* HfNb3O8 (space group Immm): PW91 density of states N(E) averaged over approximately EF ± 0.4 eV 0.489 states/eV per atom